Formula & Functional & Remark & Neutral-state formation energy (reference phases: FCC Ag, BCC W) [eV] \\
\hline
free-standing 2H-WSe$_2$ monolayer with Ag at the W site & HSE06 & not checked against measurements & 5.81 \\